Simulation summary

When neutral interstitial H (Hᵢ) in PtCuAl₄ intermetallic [P4/mmm] (24-atom cell) is calculated with PBE, the DOS near EF (about ±0.4 eV) is 0.319 states/eV per atom. We ran rVV10 on MnFePd₆ intermetallic [Fm-3m] and found that its DOS near EF (about ±0.4 eV) is 0.878 states/eV per atom, its spin polarization ratio near the Fermi energy is -29.13 % and its maximum local spin moment is 3.920 μB. We ran r²SCAN on Ta₂NbN₃ (tantalum niobium nitride) [P-6m2] and found that its DOS near EF (about ±0.4 eV) is 0.060 states/eV per atom. When W2MoGeSi5 [Fmm2] is calculated with LDA, the DOS near EF (about ±0.4 eV) is 0.144 states/eV per atom. When a neutral Ba vacancy in Ba2CuO3 [Immm] (30-atom cell) is calculated with PBEsol, the DOS near EF (about ±0.4 eV) is 0.239 states/eV per atom. We ran BLYP on a Sn-on-Bi substitution (Sn_Bi) in CdGeBi₂ [P-4m2] (25% Sn) and found that its DOS near EF (about ±0.4 eV) is 0.502 states/eV per atom. We ran LDA+SOC on ZrTaVSi₆ (zirconium tantalum vanadium silicide) [P2] and found that its DOS near EF (about ±0.4 eV) is 0.306 states/eV per atom. When Y substituting for Ba in BaCaSi4 [P2/m] (1 in 4) is calculated with vdW-DF, the DOS near EF (about ±0.4 eV) is 0.256 states/eV per atom. We ran PBE on a N-on-C substitution (N_C) (site 1 of 6) in NbSiC₂ [P3m1] (5.56% N) and found that its DOS near EF (about ±0.4 eV) is 0.379 states/eV per atom. When Hf2Ta2TiSe10 [P3m1] is calculated with rev-vdW-DF2, the DOS near EF (about ±0.4 eV) is 0.333 states/eV per atom. When WMoC₂ (tungsten molybdenum carbide) [Pmm2] is calculated with LAK, the DOS near EF (about ±0.4 eV) is 0.156 states/eV per atom. When a neutral Ti vacancy in TiMoSi4 [P2/c] (24-atom cell) is calculated with LAK, the DOS near EF (about ±0.4 eV) is 0.331 states/eV per atom. When a P-on-S substitution (P_S) (site 2 of 2) in Hf₃S₂Se₃Te [P3m1] (1 in 8) is calculated with optB88-vdW (remark: doubtful: the average over energy may be far from the value at the Fermi level itself, and can even change the other way), the DOS near EF (about ±0.4 eV) is 0.171 states/eV per atom. We ran PBE on ZrTiN₂ (zirconium titanium nitride) [Pm] and found that its DOS near EF (about ±0.4 eV) is 0.412 states/eV per atom. We ran PBE on a Bi-on-Te substitution (Bi_Te) (next to 2 Pt and 1 Zr) in a sheet of PtZrSe₂Te₂ (8.33% Bi) and found that its DOS near EF (about ±0.4 eV) is 0.222 states/eV per atom. We ran WC on CdCuAl₄O₈ (cadmium copper aluminum oxide) [F-43m] (remark: doubtful) and found that its DOS near EF (about ±0.4 eV) is 0.244 states/eV per atom and its spin polarization ratio near the Fermi energy is -77.02 %. We ran PBE+D3(BJ) on the neutral S vacancy (V_S) (next to 3 Ti) in MoTiS₂Se₂ [P3m1] (24-atom cell) and found that its DOS near EF (about ±0.4 eV) is 0.288 states/eV per atom. When Sc₄Al₃Cu intermetallic [Im-3m] is calculated with PBEsol, the DOS near EF (about ±0.4 eV) is 0.688 states/eV per atom. We ran r²SCAN on a Si-on-Be substitution (Si_Be) in antifluorite diberyllium boride (1 in 32) and found that its DOS near EF (about ±0.4 eV) is 0.239 states/eV per atom. When Au substituting for Cu (site 3 of 3) in Pd3Cu3In2 [Pmm2] (8.33% Au) is calculated with PBEsol, the DOS near EF (about ±0.4 eV) is 0.324 states/eV per atom. When a N-on-O substitution (N_O) in tetragonal tin(II) oxide (under +1.2% of biaxial strain in the (001) plane, 12.5% N) is calculated with LDA, the DOS near EF (about ±0.4 eV) is 0.151 states/eV per atom. When an In-on-Ge substitution (In_Ge) (4-fold site) in BaZrAl₄Ge₄ (barium zirconium aluminum germanide) [P2/m] (25% In) is calculated with PBE, the DOS near EF (about ±0.4 eV) is 0.427 states/eV per atom. When neutral antisite Se on the S sublattice (Se_S) (site 1 of 3) in WNbS₃Se [P3m1] (24-atom cell) is calculated with optB88-vdW, the DOS near EF (about ±0.4 eV) is 0.377 states/eV per atom. When neutral antisite Ni on the Ru sublattice (Ni_Ru) in RuNi intermetallic [R-3m] (32-atom cell) is calculated with PBEsol, the DOS near EF (about ±0.4 eV) is 1.446 states/eV per atom.